HSE06 hybrid DFT predicts that KNa3Th2P4 (space group P-3m1, #164) has a calculated energy band gap of 1.86 eV.
r2SCAN meta-GGA gives WIr2 (space group C2/m, #12) a calculated energy band gap of 0.00 eV.